Calculated properties

Task: estimate the r2SCAN result for a vacant calcium site in calcium fluoride CaF₂ (space group Fm3̄m, no. 225) (spin magnetic moments of 1 and 0 μB in charge states -1 and -2, respectively) (remark: from an extrapolated curve; such values missed their lab check).
Answer: ΔE_rel at q = -1, initial geometry q = -2 0.86 eV and Huang–Rhys factor in charge state -1, starting from the geometry of charge state -2 18

Q: What does HSE06 ΔSCF on r2SCAN+rVV10 geometries give for an O atom (bonded to H and C, and to Hf of the surface; donating an H bond to O) of intact adsorbed tBuOH on OH-terminated m-HfO₂(1̄11) (terminal OH: 2.3 nm⁻², bridging OH: 2.3 nm⁻²) (areal coverage of 0.76 per square nanometer) (remark: its lab check passed, but had no case like this)?
A: The O 1s core-level binding energy (CLBE, from the surface's pre-adsorption vacuum level, aligned to one measured peak) is 537.48 eV and the O 1s CLS relative to the substrate component is 2.28 eV.

Q: What does r2SCAN give for (100) cleavage with Ni replacing Cu atoms at the fracture plane in Cu (space group Fm3̄m, no. 225) (Ni coverage 3.92 atoms nm⁻² or 1 per 4 primitive 1×1 cells, no net cell charge, cleavage through a 1.79 Å interlayer gap, Ni on the relaxed free surface after separation)?
A: The Ni Bader charge is -0.09 e, the minimum Ni-Cu distance is 2.44 Å and the z(Ni) − z(topmost host atom) is -0.07 Å.

Q: What does RPBE//rev-vdW-DF2 give for SiH₂I₂(ad) → SiHI₂(ad) + H(ad) on Co/Si-terminated CoSi(100) precovered with CO at 3.4 × 10¹⁴ cm⁻² (cell cross-section 1.17 nm^2) (remark: not checked against measurements; an adsorbed state may be short-lived)?
A: The surface reaction energy ΔE, each adsorbate in its own cell is -0.02 eV.

Task: estimate the RPBE result for Ti on the Ni site at the (111) twin boundary in MnP-type NiSi (area per solute atom of 1.14 nm²) (remark: not checked against measurements).
Answer: E_seg,min (from a substitutional site in bulk NiSi, negative if bound) -1.31 eV

Task: estimate the r2SCAN+rVV10//rev-vdW-DF2 result for loss of one H atom from adsorbed CH₂ to the surface, forming CH* and H*, on Al-terminated NiAl(100) (remark: the same calculation in rev-vdW-DF2 missed its lab check).
Answer: ETS − EIS, with the adsorbed reactant as initial state 1.76 eV

Task: estimate the HISS result for a Si dangling bond (backed by three O) near the interface of nitrided SiO2 on Si0.75Ge0.25(110) strained to Si (6.1 Å into the amorphous SiO2 from interface 1, total charge 0, reaction: Si• + H2O → Si-OH + H) (remark: one path at one site in one model; the bonds that change differ from those named; only one step of a longer route, starting from an intermediate; the products have a lower arrangement; not checked against measurements).
Answer: energy of the final state with respect to the neutral dangling bond plus free H₂O -0.64 eV

Q: What does RPBE//r2SCAN+rVV10 give for the ligand transfer F* + SnCl2 → Cl* + SnFCl, which hands Cl to a top Li atom (originally bonded to 5 F) on LiF(100) slab (1.18 nm^2 surface supercell) (remark: not checked against measurements)?
A: The binding energy of the reactant on the surface before reaction (negative if bound) is -0.20 eV and the reaction energy from the separated reactants to the separated products, in the surface's lowest form found is 0.68 eV.

Task: estimate the PBEsol + Kubo-Greenwood result for randomly distributed substitutional Cr on W sites in W (space group Im3̄m, no. 229) (defect-to-lattice-site ratio 6.0:100, frozen ions, orientationally averaged) (remark: the extrapolation to zero broadening is over 20% unsure; spin-orbit coupling, which is left out, would probably raise it).
Answer: residual (zero-temperature) resistivity 1.8 micro-ohm cm and concentration-normalised residual resistivity of the defects 0.30 μΩ cm per % of sites

Q: What does r2SCAN+rVV10 give for the etch step HCl(g) → Cl (on 1 Al) + H (on 1 O), with the surface's O-Al and O-Al parted (HCl splitting its H-Cl bond, starting over Al and O) on amorphous Al2O3 with 7.2 F per nm² (1.11 nm² cell) (remark: one patch of a glass that a learned potential made; the surface is metastable, as it has a lower form)?
A: The vacuum-aligned HOMO level of the starting slab is -8.39 eV, the LUMO level of the slab before the etch step (E_vac = 0) is -3.91 eV and the change in surface-normal dipole per cell at the TS vs. the pre-reaction surface (outward positive) is -0.02 e Å.

Task: estimate the LAK ΔSCF on r2SCAN geometries result for an In atom (with a share of the trapped electrons; neighbours O at 2.08, 2.18 and 2.22 Å; nearest metal Zn at 2.97 Å; 5.04 Å from the defect) at an O vacancy holding one H (charge -1; as H on metal; the missing O was bonded to 1 In and 2 Zn; nearest metals Zn at 1.7 Å, Zn at 1.9 Å, In at 2.1 Å, Zn at 3.3 Å and Zn at 3.5 Å) in a-InZnO (In:Zn = 1:1) (remark: not checked against measurements; a learned potential made the glass; it may ionize in a larger cell; metals trap two of the electrons, and in HSE06 such forms are almost never as stable as charge +1; without the cell's charged background, about 0.2 eV higher per unit of positive charge).
Answer: ΔBE(In 3d) relative to the In mean in the defect-free film -0.90 eV

Task: estimate the transition-state theory on r2SCAN+rVV10 with PBEsol's prefactor result for one Au adatom at the A step of Ru(0001), the step with a square microfacet (remark: this method missed its lab check on barriers; the slab's magnetism may be an artefact; only a scale, as the barrier is under 3 kT).
Answer: on-terrace surface-diffusion hopping rate per path at 250 °C 9e+10 s⁻¹ and on-terrace surface-diffusion hopping rate per path at 400 °C 1.5e+11 s⁻¹

Q: What does RPBE//rev-vdW-DF2 give for the dissociation of adsorbed HCOOH to adsorbed HCO and OH on the Mo(110) surface with N(CH₃)₂ preadsorbed at a coverage of 2.7 nm⁻² (cell cross-section 1.12 nm^2) (remark: not checked against measurements)?
A: The surface reaction energy ΔE, each adsorbate in its own cell is -1.53 eV.

Task: estimate the HSE06 at r2SCAN's lattice result for oxygen replacing nitrogen neighboring silicon replacing boron in c-BN (Cs geometry, charge q = 0).
Answer: mean separation of the defect's oxygen atom from 2 neighbouring boron atoms 1.432 Å and d(Si–O) at the defect 1.680 Å

Task: estimate the HSE06 result for interstitial O near the interface of amorphous HfO2 on amorphous InGaZnO4 (0.8 Å into the amorphous InGaZnO4 from interface 2, bonded to 1 Hf + 1 In + 1 O at charge +1, bonded to 1 Ga + 2 Hf at charge -2) (remark: one site in one model; this method missed its lab check).
Answer: thermodynamic transition level ε(+1/0) relative to the valence band maximum of amorphous InGaZnO₄ 1.61 eV, trap level (+1/0) below EC of a-InGaZnO₄ 1.01 eV, thermodynamic transition level ε(+1/0) relative to the valence band maximum of amorphous HfO₂ 1.08 eV and trap level (+1/0) below EC of a-HfO₂ 4.47 eV

Q: What does HSE06 on r2SCAN geometries give for a Zn atom (bonded to 4 O; to 5 O without the defect; 3.10 Å from the defect) at an O vacancy with one H 2.4 Å away (charge -1; as H on metal; the missing O was bonded to 1 In, 1 Ga and 2 Zn; the metals nearest to the vacant site are In at 1.7 Å, In at 1.9 Å, Ga at 2.5 Å, In at 2.5 Å and In at 3.4 Å) in amorphous mixed oxide of indium, gallium and zinc in the atomic proportions 3:2:1 (remark: such values missed their lab check; a learned potential made the glass; it may ionize in a larger cell; metals trap two of the electrons, and in HSE06 such forms are almost never as stable as charge +1)?
A: The ⁶⁷Zn C_Q is -19.6 MHz.